Simulation summary

r²SCAN predicts that Hg2MnMg (space group Fm-3m) has a magnetic moment per atom of 1.02 μB/atom. PBE predicts that Hg4NaSb3 (space group R-3m) has a magnetic moment per atom of 0.00 μB/atom. r²SCAN gives beryllium aluminium oxide (space group P-3m1) a magnetic moment per atom of 0.00 μB/atom. PBE predicts that Ni3Lu2Si (space group P6_3/mmc) has a magnetic moment per atom of 0.00 μB/atom. HSE06 predicts that AlScCs2S4 (space group C2) has a magnetic moment per atom of 0.00 μB/atom. HSE06 predicts that Fe6Li4O11 (space group C2) has a magnetic moment per atom of 0.00 μB/atom. PBE predicts that Re2B3 (space group R-3m) has a magnetic moment per atom of 0.00 μB/atom. r2SCAN+rVV10 predicts that Fr2Se2 (space group P-62m) has a magnetic moment per atom of 0.00 μB/atom. r²SCAN gives strontium diazide (space group I4/mmm) a magnetic moment per atom of 0.00 μB/atom. r²SCAN gives NbTiO4 (space group I-4m2) a magnetic moment per atom of 0.11 μB/atom. r²SCAN gives LaTiTaO6 (space group P-31c) a magnetic moment per atom of 0.00 μB/atom. HSE06 gives LuCsO2 (space group P6_3/mmc) a magnetic moment per atom of 0.00 μB/atom. r²SCAN gives InIrLu2 (space group Fm-3m) a magnetic moment per atom of 0.00 μB/atom. r²SCAN predicts that GaFe3O6 (space group Pna2_1) has a magnetic moment per atom of 0.50 μB/atom. r²SCAN predicts that aluminum orthoarsenate (space group P2/c) has a magnetic moment per atom of 0.00 μB/atom. r²SCAN predicts that GaMnSc (space group P4_122) has a magnetic moment per atom of 0.00 μB/atom. r²SCAN predicts that C20Sb3O2F5 (space group P1) has a magnetic moment per atom of 0.00 μB/atom. r²SCAN predicts that Mn4Cu3LaO12 (space group P1) has a magnetic moment per atom of 0.50 μB/atom. r2SCAN+D3 predicts that RbCH4(HF2) (space group Cmc21) has a magnetic moment per atom of 0.00 μB/atom. r²SCAN gives NpNiLa2O6 (space group P2_1/c) a magnetic moment per atom of 0.00 μB/atom. r²SCAN predicts that MnBiBa2O6 (space group Fm-3m) has a magnetic moment per atom of 0.00 μB/atom. r²SCAN gives FeCuCs2Cl6 (space group I4/mmm) a magnetic moment per atom of 0.00 μB/atom. r²SCAN predicts that W2LiBO8 (space group P2_1) has a magnetic moment per atom of 0.00 μB/atom. r²SCAN gives Ir2ZrH7 (space group C2) a magnetic moment per atom of 0.00 μB/atom.